Simulation summary

Within DFT-r2SCAN, cubic ordered Mg1.75Zn0.25Ge (space group P-43m, cubic) is found to have a theoretical density of 3.470 g/cc, a mean nearest-neighbour distance of 2.723 Å, a cell parameter a of 6.314 Å, an average bond length from Mg to its 4 closest atoms of 2.739 Å and an average bond length from Zn to its 4 closest atoms of 2.700 Å. cubic LaScAl2 (space group Fm-3m, cubic) was studied in DFT-r2SCAN, where its theoretical density equals 4.240 g/cc, its mean nearest-neighbour distance equals 3.116 Å, its cell parameter a equals 7.195 Å and its average Al-site bond length (8 nearest neighbors) equals 3.116 Å. Within DFT-r2SCAN, monoclinic Ca2Al3SnGe4 (space group Cm, monoclinic) is found to have a theoretical density of 4.178 g/cc, a mean nearest-neighbour distance of 2.663 Å, a cell parameter a of 15.96 Å, a cell parameter along the b axis of 4.278 Å, a unit-cell edge length c of 7.516 Å and a conventional-cell β of 117.9 degrees. Within DFT-PBEsol, triclinic LaGd2Al3Te6 (space group P1, triclinic) is found to have a theoretical density of 6.761 g/cc, a mean nearest-neighbour distance of 2.841 Å, a cell parameter a of 6.065 Å, a cell parameter along the b axis of 7.533 Å, a unit-cell edge length c of 7.534 Å and an average bond length from La to its 9 closest atoms of 3.221 Å. monoclinic BaAlSiN3 (space group P2_1, monoclinic) was studied in DFT-HSE06, where its theoretical density equals 5.130 g/cc, its mean nearest-neighbour distance equals 1.928 Å, its cell parameter a equals 5.747 Å, its cell parameter along the b axis equals 5.223 Å, its unit-cell edge length c equals 5.755 Å and its conventional-cell β equals 118.5 degrees. rhombohedral ordered ScSe0.5S0.5 (space group R-3m, rhombohedral) was studied in DFT-r2SCAN, where its theoretical density equals 4.387 g/cc, its mean nearest-neighbour distance equals 2.619 Å, its cell parameter a equals 3.763 Å, its unit-cell edge length c equals 18.61 Å and its smallest separation between any scandium atom and another atom equals 2.563 Å. Within DFT-r2SCAN, tetragonal Tl2YbCl4 (space group I4/mmm, tetragonal) is found to have a theoretical density of 5.339 g/cc, a mean nearest-neighbour distance of 2.769 Å, a cell parameter a of 5.311 Å, a unit-cell edge length c of 15.96 Å and an average Tl-site bond length (9 nearest neighbors) of 3.567 Å. Within DFT-r2SCAN, monoclinic Ra2SrCaBr8 (space group C2/m, monoclinic) is found to have a theoretical density of 4.617 g/cc, a mean nearest-neighbour distance of 3.168 Å, a cell parameter a of 17.58 Å, a cell parameter along the b axis of 5.418 Å, a unit-cell edge length c of 9.349 Å and a conventional-cell β of 100.1 degrees. HfTiSn4 (space group I422) was studied in DFT-r2SCAN, where its theoretical density equals 7.882 g/cc, its mean nearest-neighbour distance equals 2.945 Å, its average bond length from Hf to its 10 closest atoms equals 2.950 Å and its average bond length from Ti to its 10 closest atoms equals 2.950 Å. Within DFT-r2SCAN, monoclinic Mg2Pb4TeSSe4 (space group C2/m, monoclinic) is found to have a theoretical density of 6.939 g/cc, a mean nearest-neighbour distance of 2.876 Å, a cell parameter a of 7.353 Å, a cell parameter along the b axis of 12.83 Å, a unit-cell edge length c of 7.341 Å and a conventional-cell β of 110.7 degrees. orthorhombic Mo2TaNbC4 (space group Pmm2, orthorhombic) was studied in DFT-PBEsol, where its theoretical density equals 10.10 g/cc, its mean nearest-neighbour distance equals 2.182 Å, its cell parameter a equals 3.105 Å, its cell parameter along the b axis equals 4.400 Å, its unit-cell edge length c equals 6.187 Å and its average Mo-site bond length (6 nearest neighbors) equals 2.188 Å. monoclinic WInO4 (space group C2/m, monoclinic) was studied in DFT-HSE06, where its theoretical density equals 8.459 g/cc, its mean nearest-neighbour distance equals 1.969 Å, its cell parameter a equals 9.703 Å, its cell parameter along the b axis equals 6.047 Å, its unit-cell edge length c equals 4.858 Å and its conventional-cell β equals 92.39 degrees. Within DFT-r2SCAN, monoclinic ZrNbW2C2 (space group Pm, monoclinic) is found to have a theoretical density of 11.54 g/cc, a mean nearest-neighbour distance of 2.137 Å, a cell parameter a of 4.912 Å, a cell parameter along the b axis of 3.135 Å, a unit-cell edge length c of 5.383 Å and a conventional-cell β of 91.17 degrees. Within DFT-r2SCAN, C15b HfNi5 is found to have a theoretical density of 10.81 g/cc, a mean nearest-neighbour distance of 2.458 Å, a cell parameter a of 6.619 Å and an average Hf-site bond length (16 nearest neighbors) of 2.777 Å. Measurements on it find a = 6.69 Å (fcc). Ir2CuZn4 (space group Cmmm) was studied in DFT-r2SCAN, where its theoretical density equals 11.62 g/cc, its mean nearest-neighbour distance equals 2.525 Å, its cell parameter a equals 5.978 Å, its cell parameter along the b axis equals 8.250 Å, its unit-cell edge length c equals 4.113 Å and its average Cu-site bond length (12 nearest neighbors) equals 2.669 Å. Within DFT-r2SCAN, trigonal Ga4N3As (space group P3m1, trigonal) is found to have a theoretical density of 5.962 g/cc, a mean nearest-neighbour distance of 2.007 Å, a cell parameter a of 3.360 Å, a unit-cell edge length c of 11.28 Å and an average N-site bond length (4 nearest neighbors) of 2.005 Å. Within DFT-r2SCAN, tetragonal CoAuSn4 (space group P4/mmm, tetragonal) is found to have a theoretical density of 9.132 g/cc, a mean nearest-neighbour distance of 2.733 Å, a cell parameter a of 4.478 Å, a unit-cell edge length c of 6.625 Å and an average Au-site bond length (8 nearest neighbors) of 2.869 Å. Within DFT-HSE06, orthorhombic Cs2K3ClI4 (space group Immm, orthorhombic) is found to have a theoretical density of 3.155 g/cc, a mean nearest-neighbour distance of 3.517 Å, a cell parameter a of 5.088 Å, a cell parameter along the b axis of 7.463 Å, a unit-cell edge length c of 25.67 Å and an average bond length from Cs to its 6 closest atoms of 3.691 Å. Within DFT-r2SCAN, orthorhombic TiRu2RhAl2 (space group Cmmm, orthorhombic) is found to have a theoretical density of 8.256 g/cc, a mean nearest-neighbour distance of 2.589 Å, a cell parameter a of 4.272 Å, a cell parameter along the b axis of 12.60 Å, a unit-cell edge length c of 3.040 Å and an average Rh-site bond length (8 nearest neighbors) of 2.614 Å. Within DFT-HSE06, tetragonal Lu2CrO6 (space group I-42m, tetragonal) is found to have a theoretical density of 7.110 g/cc, a mean nearest-neighbour distance of 1.892 Å, a cell parameter a of 3.998 Å, a unit-cell edge length c of 14.55 Å and an average Cr-site bond length (4 nearest neighbors) of 1.621 Å. Within DFT-r2SCAN, trigonal Mg2ZnSSe2 (space group P3m1, trigonal) is found to have a theoretical density of 3.517 g/cc, a mean nearest-neighbour distance of 2.467 Å, a cell parameter a of 4.073 Å, a unit-cell edge length c of 19.98 Å and an average Mg-site bond length (4 nearest neighbors) of 2.521 Å. orthorhombic Ti2GeSi2 (space group Immm, orthorhombic) was studied in DFT-r2SCAN, where its theoretical density equals 4.854 g/cc, its mean nearest-neighbour distance equals 2.501 Å, its cell parameter a equals 3.539 Å, its cell parameter along the b axis equals 6.152 Å, its unit-cell edge length c equals 7.056 Å and its average Ge-site bond length (4 nearest neighbors) equals 2.597 Å. Within DFT-PBEsol, monoclinic HAlSe2 (space group Cm, monoclinic) is found to have a theoretical density of 3.988 g/cc, a mean nearest-neighbour distance of 1.939 Å, a cell parameter a of 6.497 Å, a cell parameter along the b axis of 3.754 Å, a unit-cell edge length c of 6.715 Å and a conventional-cell β of 109.0 degrees. Within DFT-r2SCAN, orthorhombic ScAgIn (space group Amm2, orthorhombic) is found to have a theoretical density of 7.103 g/cc, a mean nearest-neighbour distance of 2.878 Å, a cell parameter a of 3.228 Å, a cell parameter along the b axis of 4.729 Å, a unit-cell edge length c of 8.198 Å and an average In-site bond length (10 nearest neighbors) of 3.046 Å.